Computed values

* chalcopyrite AgTlSe2 (I-42d): DFT-HSE06 energy of formation -0.28 eV per atom
* NaIn3P2Te2 (P-4m2): DFT-PBEsol energy of formation -0.34 eV per atom
* tetragonal BaNaN (I4mm, No. 107): DFT-PBEsol energy of formation 0.28 eV per atom
* Hf3Si5C8 (P3m1): DFT-PBEsol energy of formation -0.06 eV per atom